ordered Zr0.5Ti0.5Si (Pmc2_1)
functional: LAK
remark: doubtful: it includes the strain energy of another functional's geometry
E_form: -0.77 eV atom⁻¹

KBiHf2O6 (Amm2)
functional: PBEsol
E_form: -2.79 eV atom⁻¹

BVC2 (P3m1)
functional: PBEsol
E_form: 0.46 eV atom⁻¹

ordered Cd0.25Zn0.75S (Pm)
functional: PBE
remark: doubtful: it includes the strain energy of another functional's geometry
E_form: -0.76 eV atom⁻¹

LuY (P-6m2)
functional: PBE
E_form: 0.01 eV atom⁻¹

GdLa3O4Br4 (P4mm)
functional: PBE+U
E_form: -3.38 eV atom⁻¹

BAlAsSb (R3m)
functional: r2SCAN
remark: doubtful: it includes the strain energy of another functional's geometry
E_form: -0.06 eV atom⁻¹

Sr3ZrRuO7 (I4mm)
functional: AM05
remark: doubtful: it includes the strain energy of another functional's geometry
E_form: -2.51 eV atom⁻¹

InH3 (Pm-3m)
functional: PBEsol
remark: doubtful: it includes the strain energy of another functional's geometry
E_form: 0.22 eV atom⁻¹

SnRb4S4 (P-43m)
functional: r2SCAN
remark: doubtful: it includes the strain energy of another functional's geometry
E_form: -1.16 eV atom⁻¹

ordered PtSSe0.5Te0.5 (P3m1)
functional: PBE
remark: doubtful: it includes the strain energy of another functional's geometry
E_form: 0.11 eV atom⁻¹

TaAlO4 (Cmmm)
functional: MACE-MPA-0+D3(BJ) (machine-learned potential)
E_form: -3.10 eV atom⁻¹

Rb4TiSe4 (P-43m)
functional: PBEsol
E_form: -1.16 eV atom⁻¹

ZrTiSe4 (P4/mmm)
functional: PBEsol
E_form: -0.88 eV atom⁻¹

ordered Na0.5Li0.5GaTe2 (P-42c)
functional: MS2
remark: doubtful: it includes the strain energy of another functional's geometry
E_form: -0.60 eV atom⁻¹

W3TaS2Se6 (Pm)
functional: LDA
remark: doubtful: it includes the strain energy of another functional's geometry
E_form: -0.74 eV atom⁻¹

GeBi2In2S7 (P-3m1)
functional: LAK
remark: doubtful: it includes the strain energy of another functional's geometry
E_form: -0.49 eV atom⁻¹

Sc3AlO6 (R32)
functional: SevenNet-l3i5 (machine-learned potential)
E_form: -3.35 eV atom⁻¹

ReWO6 (Fm-3m)
functional: PBEsol
E_form: -1.93 eV atom⁻¹

ZrNbSi4 (Amm2)
functional: PBEsol
E_form: -0.62 eV atom⁻¹

Ca2TiSnO6 (P4/mmm)
functional: r2SCAN
E_form: -2.88 eV atom⁻¹

Cu3CSe (Pmmm)
functional: SevenNet-l3i5 (machine-learned potential)
E_form: 0.48 eV atom⁻¹

ZnTi4GeC2 (P-6m2)
functional: vdW-DF2
E_form: -0.68 eV atom⁻¹

LiCrOS (P3m1)
functional: r2SCAN
remark: not the ground state; doubtful: it includes the strain energy of another functional's geometry
E_form: -1.61 eV atom⁻¹